rev-vdW-DF2 run on SnTe (Pnma) finished: E_f = -0.3 eV/atom [experiment: SnTe (Fm-3m): formation enthalpy = -60.7 kJ/mol (298 K)]
LDA run on In2NI (P-6m2) finished: atomic volume = 26 A^3/atom